Calculated properties

Calculations on Cd₆S₄SeTe (No. 146) with HSE06 yield a theoretical widest DOS gap near the Fermi level EF of 1.686 eV and a theoretical gap between the highest occupied and lowest unoccupied levels of 1.686 eV.

Calculations on Li2NbO3 (C2/m) with Hartree-Fock (remark: doubtful) yield a theoretical widest DOS gap near the Fermi level EF of 8.757 eV.